First-principles data

amorphous indium gallium zinc oxide with an atomic ratio of In:Ga:Zn = 1:3:6, O atom (bonded to 2 Ga and 1 Zn; 2.57 Å from the defect) at an O vacancy holding one H (charge +1; as H on metal; the missing O was bonded to 1 Ga and 3 Zn; nearest metals Zn at 1.7 Å, Zn at 2.1 Å, Ga at 2.7 Å, Zn at 2.7 Å and Ga at 3.5 Å) | DFT-r2SCAN (remark: not checked against measurements; a learned potential made the glass; without the cell's charged background, about 0.2 eV higher per unit of positive charge; with the core hole its sign may differ) | initial-state O 1s binding-energy shift (relative to its element's mean in the defect-free film) 0.18 eV | initial-state O 1s binding-energy shift (relative to the same atom without the defect) -0.12 eV
amorphous Ga-Zn oxide (Ga:Zn = 1:1), O atom (bonded to 1 Ga and 3 Zn; 2.93 Å from the defect) at an O vacancy with one H 2.8 Å away (charge -1; as H on metal; the missing O was bonded to 2 Ga and 1 Zn; the metals nearest to the vacant site are Ga at 1.5 Å, Zn at 1.9 Å, Ga at 2.1 Å, Zn at 3.3 Å and Ga at 3.4 Å) | DFT-r2SCAN (remark: not checked against measurements; a learned potential made the glass; metals trap two of the electrons; without the cell's charged background, about 0.2 eV higher per unit of positive charge; with the core hole its sign may differ) | initial-state O 1s binding-energy shift (relative to its element's mean in the defect-free film) -0.27 eV | initial-state O 1s binding-energy shift (relative to the same atom without the defect) -0.06 eV
amorphous In-Ga oxide (In:Ga = 1:2), O atom (of a hydroxyl; neighbours Ga at 1.94 Å (which has 4 O), In at 2.13 Å (6 O); H at 0.984 Å; 0.98 Å from the defect) at interstitial H (charge -1; as a hydroxyl; nearest metals Ga at 2.5 Å, In at 2.6 Å, Ga at 2.8 Å, In at 2.9 Å and Ga at 2.9 Å) | DFT-r2SCAN (remark: not checked against measurements; a learned potential made the glass; metals trap two of the electrons, and in HSE06 such forms are almost never as stable as charge +1; includes a lasting rearrangement of the glass; without the cell's charged background, about 0.2 eV higher per unit of positive charge; with the core hole its sign may differ) | initial-state O 1s binding-energy shift (relative to its element's mean in the defect-free film) 0.30 eV | initial-state O 1s binding-energy shift (relative to the same atom without the defect) -0.26 eV
amorphous Ga-Zn oxide (Ga:Zn = 1:2), O atom (bonded to 2 Ga and 2 Zn; 3.90 Å from the defect) at an O vacancy holding two H (charge +2; as one H on metal and a hydroxyl; the missing O was bonded to 2 Ga and 1 Zn; nearest metals Ga at 1.9 Å, Ga at 1.9 Å, Ga at 2.9 Å, Zn at 3.0 Å and Zn at 3.3 Å) | DFT-r2SCAN (remark: not checked against measurements; a learned potential made the glass; without the cell's charged background, about 0.2 eV higher per unit of positive charge; with the core hole its sign may differ) | initial-state O 1s binding-energy shift (relative to its element's mean in the defect-free film) 0.51 eV | initial-state O 1s binding-energy shift (relative to the same atom without the defect) 0.12 eV
amorphous indium gallium zinc oxide with an atomic ratio of In:Ga:Zn = 1:3:2, O atom (bonded to 1 Ga and 2 Zn; to 1 Ga and 3 Zn without the defect; 2.16 Å from the defect) at interstitial H (charge -1; as a hydroxyl; nearest metals Zn at 2.4 Å, Zn at 2.4 Å, Zn at 2.4 Å, Ga at 2.6 Å and In at 2.7 Å) | DFT-r2SCAN (remark: not checked against measurements; a learned potential made the glass; metals trap two of the electrons, and in HSE06 such forms are almost never as stable as charge +1; includes a lasting rearrangement of the glass; without the cell's charged background, about 0.2 eV higher per unit of positive charge; with the core hole its sign may differ) | initial-state O 1s binding-energy shift (relative to its element's mean in the defect-free film) -0.40 eV | initial-state O 1s binding-energy shift (relative to the same atom without the defect) -0.65 eV
indium gallium oxide (amorphous, 1 In per 5 Ga), O atom (bonded to 1 In and 2 Ga; 3.06 Å from the defect) at interstitial H (charge +1; as a hydroxyl; nearest metals Ga at 2.3 Å, Ga at 2.5 Å, Ga at 2.6 Å, Ga at 2.7 Å and Ga at 2.9 Å) | DFT-r2SCAN (remark: not checked against measurements; a learned potential made the glass; without the cell's charged background, about 0.2 eV higher per unit of positive charge; with the core hole its sign may differ) | initial-state O 1s binding-energy shift (relative to its element's mean in the defect-free film) 0.09 eV | initial-state O 1s binding-energy shift (relative to the same atom without the defect) 0.08 eV
In2O3 with an amorphous structure, O atom (bonded to 4 In; 3.00 Å from the defect) at interstitial H (charge +1; as a hydroxyl; nearest metals In at 2.4 Å, In at 2.7 Å, In at 2.8 Å, In at 2.9 Å and In at 3.7 Å) | DFT-r2SCAN (remark: not checked against measurements; a learned potential made the glass; without the cell's charged background, about 0.2 eV higher per unit of positive charge; with the core hole its sign may differ) | initial-state O 1s binding-energy shift (relative to its element's mean in the defect-free film) 0.04 eV | initial-state O 1s binding-energy shift (relative to the same atom without the defect) 0.07 eV
gallium zinc oxide (amorphous, 2 Ga per 1 Zn), O atom (bonded to 2 Ga and 1 Zn; 3.09 Å from the defect) at an O vacancy holding one H (charge +1; as H on metal; the missing O was bonded to 2 Ga and 1 Zn; nearest metals Ga at 1.7 Å, Zn at 2.0 Å, Ga at 2.5 Å, Zn at 2.9 Å and Ga at 3.1 Å) | DFT-r2SCAN (remark: not checked against measurements; a learned potential made the glass; includes a lasting rearrangement of the glass; without the cell's charged background, about 0.2 eV higher per unit of positive charge; with the core hole its sign may differ) | initial-state O 1s binding-energy shift (relative to its element's mean in the defect-free film) 0.34 eV | initial-state O 1s binding-energy shift (relative to the same atom without the defect) 0.40 eV
amorphous phase of InGaZnO4 (3 K/ps quench), O atom (bonded to 1 In, 1 Ga and 2 Zn; 3.24 Å from the defect) at an O vacancy (charge +2; the missing O was bonded to 2 In and 1 Ga; nearest metals Ga at 2.3 Å, In at 2.5 Å, Zn at 2.6 Å, In at 2.9 Å and Zn at 3.2 Å) | DFT-r2SCAN (remark: not checked against measurements; a learned potential made the glass; includes a lasting rearrangement of the glass; without the cell's charged background, about 0.2 eV higher per unit of positive charge; with the core hole its sign may differ) | initial-state O 1s binding-energy shift (relative to its element's mean in the defect-free film) 0.41 eV | initial-state O 1s binding-energy shift (relative to the same atom without the defect) 0.55 eV
amorphous indium gallium zinc oxide with an atomic ratio of In:Ga:Zn = 2:3:1, O atom (bonded to 2 In, 1 Ga and 1 Zn; 3.39 Å from the defect) at interstitial H (charge -1; as H on metal; nearest metals Zn at 1.6 Å, Ga at 1.7 Å, Ga at 3.2 Å, Ga at 3.5 Å and Zn at 3.6 Å) | DFT-r2SCAN (remark: not checked against measurements; a learned potential made the glass; usually not the lowest form at this charge; without the cell's charged background, about 0.2 eV higher per unit of positive charge; with the core hole its sign may differ) | initial-state O 1s binding-energy shift (relative to its element's mean in the defect-free film) 0.19 eV | initial-state O 1s binding-energy shift (relative to the same atom without the defect) 0.45 eV
indium zinc oxide (amorphous, 1 In per 2 Zn), O atom (bonded to 2 In and 3 Zn; 2.90 Å from the defect) at an O vacancy (charge 0; the missing O was bonded to 1 In and 3 Zn; nearest metals Zn at 1.5 Å, Zn at 1.7 Å, Zn at 1.8 Å, In at 2.8 Å and In at 2.9 Å) | DFT-r2SCAN (remark: not checked against measurements; a learned potential made the glass; with the core hole its sign may differ) | initial-state O 1s binding-energy shift (relative to its element's mean in the defect-free film) -0.01 eV | initial-state O 1s binding-energy shift (relative to the same atom without the defect) 0.10 eV
Ga2O3 with an amorphous structure, O atom (bonded to 3 Ga; 2.81 Å from the defect) at interstitial H (charge +1; as a hydroxyl; nearest metals Ga at 2.5 Å, Ga at 2.5 Å, Ga at 2.6 Å, Ga at 2.8 Å and Ga at 2.8 Å) | DFT-r2SCAN (remark: not checked against measurements; a learned potential made the glass; without the cell's charged background, about 0.2 eV higher per unit of positive charge; with the core hole its sign may differ) | initial-state O 1s binding-energy shift (relative to its element's mean in the defect-free film) -0.31 eV | initial-state O 1s binding-energy shift (relative to the same atom without the defect) 0.07 eV
amorphous indium gallium zinc oxide with an atomic ratio of In:Ga:Zn = 5:1:3, O atom (bonded to 3 In and 1 Zn; 2.88 Å from the defect) at an O vacancy (charge +2; the missing O was bonded to 2 In and 2 Zn; nearest metals Zn at 2.4 Å, In at 2.6 Å, Zn at 2.6 Å, In at 2.7 Å and In at 3.3 Å) | DFT-r2SCAN (remark: not checked against measurements; a learned potential made the glass; includes a lasting rearrangement of the glass; without the cell's charged background, about 0.2 eV higher per unit of positive charge; with the core hole its sign may differ) | initial-state O 1s binding-energy shift (relative to its element's mean in the defect-free film) 0.37 eV | initial-state O 1s binding-energy shift (relative to the same atom without the defect) 0.11 eV
amorphous Ga-Zn oxide (Ga:Zn = 5:1), O atom (bonded to 3 Ga; 2.59 Å from the defect) at interstitial H (charge -1; as H on metal; nearest metals Zn at 1.7 Å, Ga at 1.7 Å, Zn at 2.5 Å, Ga at 2.9 Å and Ga at 3.1 Å) | DFT-r2SCAN (remark: not checked against measurements; a learned potential made the glass; usually not the lowest form at this charge; without the cell's charged background, about 0.2 eV higher per unit of positive charge; with the core hole its sign may differ) | initial-state O 1s binding-energy shift (relative to its element's mean in the defect-free film) -0.60 eV | initial-state O 1s binding-energy shift (relative to the same atom without the defect) -0.26 eV
indium gallium oxide (amorphous, 2 In per 1 Ga), O atom (bonded to 1 In and 2 Ga; 3.48 Å from the defect) at an O vacancy holding one H (charge -1; as H on metal; the missing O was bonded to 2 In and 1 Ga; nearest metals Ga at 1.6 Å, In at 1.9 Å, In at 2.4 Å, In at 3.1 Å and Ga at 3.1 Å) | DFT-r2SCAN (remark: not checked against measurements; a learned potential made the glass; metals trap two of the electrons, and in HSE06 such forms are almost never as stable as charge +1; without the cell's charged background, about 0.2 eV higher per unit of positive charge; with the core hole its sign may differ) | initial-state O 1s binding-energy shift (relative to its element's mean in the defect-free film) 0.39 eV | initial-state O 1s binding-energy shift (relative to the same atom without the defect) -0.26 eV
amorphous In-Zn oxide (In:Zn = 1:5), O atom (bonded to 1 In and 3 Zn; to 1 In and 4 Zn without the defect; 3.05 Å from the defect) at interstitial H (charge -1; as H on metal; nearest metals Zn at 1.6 Å, Zn at 1.8 Å, Zn at 2.2 Å, Zn at 3.3 Å and Zn at 3.3 Å) | DFT-r2SCAN (remark: not checked against measurements; a learned potential made the glass; usually not the lowest form at this charge; includes a lasting rearrangement of the glass; without the cell's charged background, about 0.2 eV higher per unit of positive charge; with the core hole its sign may differ) | initial-state O 1s binding-energy shift (relative to its element's mean in the defect-free film) -0.51 eV | initial-state O 1s binding-energy shift (relative to the same atom without the defect) 0.17 eV